Computed values

orthorhombic yttrium palladium germanide (Y4PdGe8) in Pmm2 was studied in r²SCAN, where its first-neighbor distance r(Pd–Ge) equals 2.43 Å, its shortest Ge–Ge distance equals 2.51 Å and its first-neighbor distance r(Y–Ge) equals 2.97 Å.

Within r2SCAN+U, monoclinic zinc cobalt fluoride (ZnCoF5) in C2/c is found to have a first-neighbor distance r(Co–F) of 1.84 Å and a first-neighbor distance r(Zn–F) of 1.97 Å.

Within r2SCAN+rVV10, cubic TbBi intermetallic in Fm-3m is found to have a first-neighbor distance r(Tb–Bi) of 3.15 Å.

Within r²SCAN, SrEuHf2O6 in Cmmm is found to have a first-neighbor distance r(Hf–O) of 2.07 Å, a first-neighbor distance r(Eu–O) of 2.62 Å and a first-neighbor distance r(Sr–O) of 2.62 Å.

monoclinic manganese iron oxide (Mn5FeO12) in C2/m was studied in r2SCAN+U+rVV10, where its first-neighbor distance r(Fe–O) equals 1.89 Å and its first-neighbor distance r(Mn–O) equals 1.90 Å.

Within r²SCAN, ZnMnSe2 in R3m is found to have a first-neighbor distance r(Zn–Se) of 2.46 Å and a first-neighbor distance r(Mn–Se) of 2.51 Å.

orthorhombic barium neptunium oxide (BaNpO3) in Pnma was studied in r2SCAN+U, where its first-neighbor distance r(Np–O) equals 2.25 Å and its first-neighbor distance r(Ba–O) equals 2.69 Å.

Within r2SCAN+U+rVV10, MnSnGeCl6 in P-31c is found to have a first-neighbor distance r(Mn–Cl) of 2.54 Å, a first-neighbor distance r(Ge–Cl) of 2.65 Å and a first-neighbor distance r(Sn–Cl) of 2.84 Å.

cubic calcium nickel boride (Ca2Ni21B6) in Fm-3m was studied in r²SCAN, where its first-neighbor distance r(Ni–B) equals 2.07 Å, its shortest Ni–Ni distance equals 2.37 Å and its first-neighbor distance r(Ca–Ni) equals 2.52 Å.

hexagonal Ta4Zn3 intermetallic in P6/mmm was studied in r²SCAN, where its shortest Ta–Ta distance equals 2.44 Å and its shortest Zn–Zn distance equals 2.51 Å.

Within r²SCAN, orthorhombic CmP3O9 in C2221 is found to have a first-neighbor distance r(P–O) of 1.48 Å and a dNN(Cm–O) of 2.37 Å.

ZnAl2Te2Se2 in C2 was studied in r2SCAN+rVV10, where its first-neighbor distance r(Al–Se) equals 2.41 Å, its first-neighbor distance r(Zn–Se) equals 2.50 Å and its first-neighbor distance r(Al–Te) equals 2.60 Å.

tetragonal Hf2MnCu intermetallic in P4/mmm was studied in r²SCAN, where its first-neighbor distance r(Hf–Cu) equals 2.80 Å and its first-neighbor distance r(Hf–Mn) equals 2.85 Å.

Within r²SCAN, monoclinic Y5Al intermetallic in C2/m is found to have a first-neighbor distance r(Y–Al) of 3.08 Å and a shortest Y–Y distance of 3.38 Å.

Within r²SCAN, orthorhombic cobalt tantalum sulfide (Co3Ta2S8) in Pbam is found to have a first-neighbor distance r(Co–S) of 2.21 Å and a first-neighbor distance r(Ta–S) of 2.42 Å.

rhombohedral Ge3H in R-3m was studied in r2SCAN+rVV10, where its first-neighbor distance r(Ge–H) equals 1.54 Å and its shortest Ge–Ge distance equals 2.43 Å.